DFT results

When threefold-coordinated oxygen vacancy in HfO2 at Δμ(O) = −3 eV is calculated with r²SCAN (Freysoldt), the trap depth of the first electron is 1.84 eV and the relaxation energy for the first trapped electron is 1.11 eV.